(110) surface of tungsten with a 2×1 superstructure of oxygen in threefold hollows at half-monolayer coverage, surface W atom (bonded to 2 O and 10 W, and to C of the adsorbate; 1.1 Å below the adsorbate-free surface's top heavy atom) beside the adsorbed product of the step InMe3 → InMe2* + Me*, surface coverage 0.88 nm⁻² by r²SCAN ΔSCF on r²SCAN+rVV10 geometries (remark: its lab check passed, but had no case like this; the product may have lower forms) -> core-level W 4f7/2 binding energy (from the Fermi level, calibrated to one measured line) 31.87 eV, core-level W 4f7/2 binding-energy shift (relative to the substrate's own line) 0.48 eV, initial-state part of the W 4f7/2 shift (relative to the substrate's own line) 0.58 eV, final-state (screening) part of the W 4f7/2 shift (relative to the substrate's own line) -0.10 eV